compound; case; theory; remark; E_slab+ads − E_slab − E_ads,free [eV]
HNEtMe adsorbed on bare Ru(0001); adsorbed without dissociation, 0.99/nm²; vdW-DF2; the same calculation in r2SCAN+rVV10 missed its lab check; -1.03
Cr(CO)₆ on hydroxylated monoclinic HfO₂(1̄11) with 2.3 terminal and 2.3 bridging OH per nm²; adsorbed without dissociation, 0.76/nm²; r2SCAN+rVV10; "not checked against measurements; a bond of the surface opens"; -1.23
CF over Ir(111) partly covered by a (2×2) O adlayer of one-quarter monolayer in fcc threefold hollows; adsorbed without dissociation, 0.98/nm²; rev-vdW-DF2; "not checked against measurements; at best metastable, as a reacted form is lower in r2SCAN+rVV10; a bond of the surface opens"; -5.42
Sb(OEt)3 adsorbed on α-cristobalite SiO2(101) with 4.9 single silanols per nm²; adsorbed without dissociation, 0.61/nm²; HSE06-D3//r2SCAN+rVV10; the same calculation in r2SCAN+rVV10 missed its lab check; -1.41
HF adsorbate on non-crystalline Al₂O₃ with an areal density of 7.2 OH groups per nm²; adsorbed without dissociation, 0.90/nm²; RPA@PBEsol//r2SCAN+rVV10; "not checked against measurements; one small patch, and a learned potential made the glass; the surface is metastable, as it has a lower form; at best metastable, as a reacted form is lower in r2SCAN+rVV10"; -0.70
HNMe2 adsorbed on Si(111), with one CH3 on each top Si atom; adsorbed without dissociation, 0.87/nm²; rev-vdW-DF2//r2SCAN+rVV10; not checked against measurements; -0.26
CoCp2 adsorbed on Mo(110), with half a layer of O in threefold hollows (2×1); adsorbed without dissociation, 0.89/nm²; rev-vdW-DF2; not checked against measurements; -1.39
Zr(NMe2)4 adsorbed on bare rutile TiO2(110); adsorbed without dissociation, 0.87/nm²; RPBE-D3//r2SCAN+rVV10; "not checked against measurements; partly dissociated, with a bond stretched by over 18%; the gap nearly closes, so it's sensitive to the cell and method; depends on the slab's thickness; at best metastable, as a reacted form is lower in r2SCAN+rVV10"; -2.27
HNMe2 adsorbed on Si0.5Ge0.5(100)-(2×1), with one Cl on each dimer atom; coverage 0.82 per nm², intact; RPBE-D3//r2SCAN+rVV10; "not checked against measurements; one random arrangement of the alloy; a bond of the surface opens"; -0.31
HNMe2 adsorbed on β-Si3N4(0001) with 6.0 F and 6.0 NH per nm²; adsorbed without dissociation, 0.67/nm²; ωB97M-V//r2SCAN+rVV10; not checked against measurements; -0.53